With HSE06, we obtain for lutetium at the hafnium position in o-HfO2 in Pca2_1 (net spin 1 μB at charge 0 and 0 μB at charge -1) (remark: the same atoms are lower as another defect; such barriers missed their lab check, and real ones can be far lower) a classical e⁻ capture barrier (CCD curve crossing, q_initial = 0) of 2.13 eV.